Calculated properties

Formula	System	Theory	Remark	Result
bare W(110) surface	reaction MoF6 → MoF6* (between the inhibitors) at a full inhibitor layer of ethanol (bound by EtOH → C2H5O* + ½ H2; 6.7 per nm²), 1.48 nm² surface unit cell, gas-phase pressure of 10 Pa	transition-state theory on optB88-vdW//r2SCAN+rVV10	not checked against measurements; from a constrained structure, not a true saddle; the adsorbed precursor is ionized, so this holds only at about one per cell; the product can fall back, so it assumes a further step that takes 1 s; the top may be a constrained point on the way into the layer; with estimated vibrations	log10 of the net rate per site in s⁻¹, ignoring competing reactions (250 °C) -1.7; log10 of the net rate per site in s⁻¹, ignoring competing reactions (400 °C) -1.6; log10 of the net rate per site in s⁻¹, ignoring competing reactions (550 °C) -2.6
amorphous SiO2 with 4.1 OH per nm²	reaction CoCp(CO)2 → Co(C5H5)(CO)* + CO (CoCp(CO)2 = dicarbonyl(cyclopentadienyl)cobalt) at a full inhibitor layer of (dimethylamino)trimethylsilane (bound by SiMe3(NMe2) + H* → SiC3H9* + C2H7N; 2.8 per nm²), less one molecule per cell,, 1.45 nm² cell, gas at 10 Pa	transition-state theory on ωB97M-V//r2SCAN+rVV10	not checked against measurements; its electronic state is in doubt; no saddle was found; one patch of a glass that a learned potential made; the products lie above the transition state; the slab has a lower form; with estimated vibrations	log10 of the reaction probability per collision (250 °C) -12.9
clean TiN(100)	reaction C4H7O2* → C3H7* + CO2 at a full inhibitor layer of butanoic acid (bound by nPrCOOH → C4H7O2* + ½ H2; 5.6 per nm²), 1.78 nm² of surface per supercell	rev-vdW-DF2//r2SCAN+rVV10	r2SCAN+rVV10 missed its lab check on layers' densities and losses; a higher saddle may lie on the way	activation barrier 3.09 eV
Cl-covered m-HfO2(-111) (terminal: 2.3 nm⁻², bridging: 6.9 nm⁻²)	reaction Cl* + Hf(MeCp)2Me(OMe) → Me* + Hf(MeCp)2Cl(OMe) (Hf(MeCp)2Me(OMe) = methoxo(methyl)bis(methylcyclopentadienyl)hafnium), 1.31 nm² of surface per supercell	r2SCAN+rVV10	includes the strain of a crowded layer	Hf-Cl distance at the transition state (a bond that the reaction forms) 3.09 Å; C-Hf distance at the transition state (a bond that the reaction forms) 2.36 Å; Hf-C distance at the transition state (a bond that the reaction breaks) 2.71 Å; Cl-Hf distance at the transition state (a bond that the reaction breaks) 2.62 Å; lower bound on the transition state's imaginary frequency 58 cm-1; zero-point correction to the transition-state energy (relative to the separated reactants) 0.11 eV
bare Cu(110) surface	MoCl5 adsorbed on a full inhibitor layer of (dimethylamino)trimethylsilane (bound by SiMe3(NMe2) → SiC5H14N* + ½ H2; 1.9 per nm²), 1.08 nm² surface unit cell, gas-phase pressure of 10 Pa	transition-state theory on rev-vdW-DF2//r2SCAN+rVV10	not checked against measurements; the inhibitors move aside, over an unknown barrier; with estimated vibrations	log10 of the equilibrium fractional coverage by the intact molecule, ignoring reactions (400 °C) 0.0
bare Ru(0001) surface	reaction AlH3(NMe3) → AlH2(NMe3)* + H* (AlH3(NMe3) = trihydrido(trimethylamine)aluminium) at a full inhibitor layer of butanethiol (bound by BuSH → C4H9S* + ½ H2; 5.7 per nm²), less one molecule per cell,, 1.57 nm² of surface per supercell	optB88-vdW//r2SCAN+rVV10	not checked against measurements; other bonds change too	reaction energy (from the separated reactants to the adsorbed products) -1.64 eV